Computed values

With DFT-PBE, we obtain for MoVAs3 (C2/m) a net moment of 0.00 μB per atom.

With revPBE, we obtain for N8Nb5Ta2V (No. 156) a computed band gap of 0.00 eV.

Calculations on AgCoCu (No. 156) (biaxial ε∥ = -1.5%, (0001) plane) with DFT-PBE yield a net moment of 0.00 μB per atom.

With DFT (r2SCAN), we obtain for As4CsLaNi4 (No. 12) a volume of 19.6 Å³ per atom.

With DFT-PBEsol, we obtain for Cd2InAl3O8 (Cm) (+3% biaxial strain in the (001) plane) a volume of 11.7 Å³ per atom.

Calculations on Pt4GeSi (P-6m2) with MS2 yield a density of states within about 0.2 eV of the Fermi level of 0.409 states/eV per atom.

With SCAN, we obtain for CaCo2As2 (I4/mmm) a computed band gap of 0.00 eV.

With DFT (LDA), we obtain for Ba2NbO6Ru (No. 225) a net moment of 0.10 μB per atom.